[HSE06 on r²SCAN geometries (VASP)] Ge (P63/mmc), In on Ge's site at the I3 (T2) stacking fault on (0001), charge -1 (remark: not checked against measurements): E_seg at the site nearest the fault plane, negative for binding = 0.005 eV
[PBEsol on r²SCAN geometries] Mo (Im-3m), Mo-site Au at the energy barrier top for 1/2[1-11] shear on (110) (remark: not checked against measurements): E_seg at the site nearest the fault plane, negative for binding = -0.979 eV
[r²SCAN+rVV10 on rescaled rev-vdW-DF2 geometries] IrSi(011) slab with one N atom substituted at the Ir site 0.6 Å below its Si-terminated surface, c > a > b cell setting, N does not stay on the site when relaxed (remark: the same calculation in rev-vdW-DF2 missed its lab check on pure metals; reference state: a whole plane shifted sideways, so it may depend on the slab's size): segregation energy ΔE_seg referenced to a like site 3.5 Å beneath the surface (negative values favour this site) = -0.25 eV
[DFT (r2SCAN)] Ta (Im-3m), Te solute atom at an Ta lattice site, coherent TB on (112),, with an in-plane translation away from the ideal structure (remark: not checked against measurements; the reference site may not be converged): E_seg at the site nearest the fault plane, negative for binding = -0.155 eV
[PBEsol on r²SCAN geometries] IrAl (Pm-3m), Nb substituting for Al at the (110) antiphase boundary, R = 1/2[1-11], after in-plane sliding away from the ideal structure (remark: not checked against measurements; the reference site may not be converged): E_seg at the site nearest the fault plane, negative for binding = -1.119 eV
[RPBE on r²SCAN geometries] RuAl (Pm-3m), Cu substituting for Ru at the (112) antiphase boundary, R = 1/2[11-1], after in-plane sliding away from the ideal structure (remark: not checked against measurements): E_seg at the site nearest the fault plane, negative for binding = 0.139 eV
[rev-vdW-DF2] one C atom filling a single Ti vacancy 1.0 Å beneath the Si-terminated (111) facet of TiSi2 (C54), off-site relaxation of C, indices for a cell with a < b < c (remark: this method missed its lab check on pure metals; the clean surface is partly reconstructed; reference state: metastable, as a structure with a displaced host atom lies lower): segregation energy ΔE_seg referenced to a like site 4.7 Å beneath the surface (negative values favour this site) = -1.94 eV
[RPBE on r²SCAN geometries] Ru (P63/mmc), As on Ru's site at the I2 stacking fault on (0001) (remark: not checked against measurements): E_seg at the site nearest the fault plane, negative for binding = -0.555 eV
[PBEsol on r²SCAN geometries] Pt (Fm-3m), substitutional Mo on the Pt site at the (111) intrinsic stacking fault (remark: not checked against measurements): E_seg at the site nearest the fault plane, negative for binding = -0.068 eV
[RPBE on rescaled rev-vdW-DF2 geometries] platinum replacing one silicon atom in the topmost atomic plane of the cobalt/silicon-terminated (100) surface of CoSi (remark: the same calculation in rev-vdW-DF2 missed its lab check on pure metals): segregation energy ΔE_seg referenced to a like site 4.4 Å beneath the surface (negative values favour this site) = -0.85 eV
[RPBE on r²SCAN geometries] Cu (Fm-3m), Cd on Cu's site at the extrinsic stacking fault on (111) (remark: not checked against measurements): E_seg at the site nearest the fault plane, negative for binding = -0.021 eV, E_seg at the most stable site near the fault, negative for binding = -0.024 eV
[DFT (r2SCAN)] SiC (F-43m), As substituting for Si at the (110) antiphase boundary, after a lateral shift from the ideal structure, charge state +1 (remark: not checked against measurements): E_seg at the site nearest the fault plane, negative for binding = -0.988 eV
[PBEsol on r²SCAN geometries] InP (F-43m), Fe substituting for In at the (110) antiphase boundary, after a lateral shift from the ideal structure, charge state 0 (remark: not checked against measurements; the reference site may not be converged; a structure wasn't relaxed in its final electronic state): E_seg at the site nearest the fault plane, negative for binding = -0.027 eV, E_seg at the most stable site near the fault, negative for binding = -0.058 eV
[RPBE on r²SCAN geometries] Ir (Fm-3m), Fe solute atom at an Ir lattice site, coherent TB on (111), (remark: not checked against measurements): E_seg at the site nearest the fault plane, negative for binding = -0.128 eV
[PBEsol on r²SCAN geometries] AlN (P63mc), Si on Al's site at the inversion domain boundary of the type IDB* on (10-10), charge +1 (remark: not checked against measurements): E_seg at the site nearest the fault plane, negative for binding = 0.038 eV, E_seg at the most stable site near the fault, negative for binding = -0.093 eV
[DFT (r2SCAN)] Hf (P6_3/mmc), substitutional Fe solute on the Hf site at the (0001) deformation fault (I2) (remark: not checked against measurements): E_seg at the site nearest the fault plane, negative for binding = -0.182 eV
[PBEsol on rescaled r²SCAN geometries (VASP)] GaP (F-43m), Zr on Ga's site at the coherent twin boundary on (111), a rotation twin, charge +1 (remark: not checked against measurements; uncertain by about 0.005 eV from the potential step across the fault): dopant segregation energy at the site closest to the fault plane, taken from the side of the polar fault with the lower dopant energy, negative values meaning segregation is favored = -0.071 eV, minimum segregation energy over sites near the planar fault, for the side of the polar fault on which the defect has the lower energy, negative if bound to the fault = -0.077 eV
[DFT (r2SCAN)] Ag (Fm-3m), Mn on Ag's site at the top of the slip by 1/6[11-2] on (111) (remark: not checked against measurements): E_seg at the site nearest the fault plane, negative for binding = 0.016 eV, E_seg at the most stable site near the fault, negative for binding = 0.001 eV, change in fault energy per 1% of sites, estimated for a dilute random solid solution = 0.7 mJ/m²
[DFT (r2SCAN)] GaN (P63mc), Be on Ga's site at the inversion domain boundary of the type IDB* on (10-10), charge -1 (remark: not checked against measurements): E_seg at the site nearest the fault plane, negative for binding = -0.148 eV
[rev-vdW-DF2] substitutional W at the Si site 1.4 Å below the Si-terminated (011) surface of MnP-type RhSi, indices refer to a cell with b < a < c (remark: this method missed its lab check on pure metals; a whole plane shifted sideways, so it may depend on the slab's size; reference state: a whole plane shifted sideways, so it may depend on the slab's size): segregation energy ΔE_seg referenced to a like site 4.2 Å beneath the surface (negative values favour this site) = -0.19 eV
[r²SCAN+rVV10 on rescaled rev-vdW-DF2 geometries] Cu in place of one Si atom in the top plane of the Mo/Si-terminated tetragonal MoSi2(110) surface (remark: the same calculation in rev-vdW-DF2 missed its lab check on pure metals; reference state: run without spin, though it may be magnetic): segregation energy ΔE_seg referenced to a like site 4.5 Å beneath the surface (negative values favour this site) = -1.29 eV
[PBEsol on r²SCAN geometries] Al3Sc (Pm-3m), Cr solute atom at an Al lattice site, coherent TB on (111), (remark: not checked against measurements): E_seg at the site nearest the fault plane, negative for binding = -0.100 eV
[PBEsol on r²SCAN geometries] NiAl (Pm-3m), Cu substituting for Al at the (110) antiphase boundary, R = 1/2[1-11], after in-plane sliding away from the ideal structure (remark: not checked against measurements): E_seg at the site nearest the fault plane, negative for binding = -0.122 eV
[HSE06 on r²SCAN geometries] ZnO (P6_3mc), Li_Zn at the (10-10) IDB* inversion domain boundary, charge state -1 (remark: not checked against measurements): E_seg at the site nearest the fault plane, negative for binding = -0.068 eV